Computed values

With r2SCAN+rVV10, we obtain for C11H15BF2 (P-1, triclinic) a C11 of 20.0 GPa, a C12 of 7.7 GPa, a C13 of 13.0 GPa, a C22 of 23.4 GPa, a C23 of 7.1 GPa and a C33 of 18.5 GPa.

Calculations on Pb2Se5 (P1, triclinic) with r2SCAN+rVV10 yield a C45 of -3.1 GPa, a C46 of 2.4 GPa and a C56 of -0.6 GPa.

With r2SCAN+rVV10, we obtain for C12H12F3NO3S (P1, triclinic) a C44 of 5.4 GPa, a C55 of 7.4 GPa, a C66 of 4.9 GPa, a C14 of -0.7 GPa, a C15 of 0.4 GPa and a C16 of 0.8 GPa.

Calculations on ZnMgCa (Pnma, orthorhombic) with r2SCAN yield a C44 of 37.4 GPa, a C55 of 16.1 GPa and a C66 of 31.3 GPa.

With r2SCAN, we obtain for Sc5SiS4 (I4/m, tetragonal) a C11 of 204 GPa, a C12 of 51.7 GPa, a C13 of 33.2 GPa, a C33 of 237 GPa, a C44 of 48.2 GPa and a C66 of 63.0 GPa.

Calculations on orthorhombic antiperovskite Sr3SiO with r2SCAN+rVV10 yield a C11 of 96.3 GPa, a C12 of 20.7 GPa, a C13 of 31.5 GPa, a C22 of 104 GPa, a C23 of 30.9 GPa and a C33 of 101 GPa.

Calculations on Cu2Pt2Ni3 (C2/m, monoclinic) with r2SCAN yield a C11 of 306 GPa, a C12 of 165 GPa, a C13 of 128 GPa, a C22 of 268 GPa, a C23 of 167 GPa and a C33 of 303 GPa.

With r2SCAN, we obtain for Ni7Zr2 (C2/m, monoclinic) a C44 of 79.1 GPa, a C55 of 61.9 GPa, a C66 of 83.4 GPa, a C15 of -15.8 GPa, a C25 of 26.1 GPa and a C35 of -3.6 GPa.

With r2SCAN, we obtain for Pt6Ni2Nb (C2/m, monoclinic) a C46 of 0.9 GPa.

With r2SCAN, we obtain for TiAgF6 (P-1, triclinic) a C11 of 45.2 GPa, a C12 of -1.7 GPa, a C13 of 19.8 GPa, a C22 of 33.4 GPa, a C23 of 17.6 GPa and a C33 of 56.3 GPa.

With r2SCAN+rVV10, we obtain for C23H18Ag2N12 (P1) a C11 of 16.0 GPa, a C12 of 13.8 GPa, a C13 of 10.2 GPa, a C22 of 32.2 GPa, a C23 of 9.0 GPa and a C33 of 17.6 GPa.

Calculations on Re6La4O19 (I23, cubic) with r2SCAN yield a C11 of 269 GPa, a C12 of 65.6 GPa and a C44 of 49.6 GPa.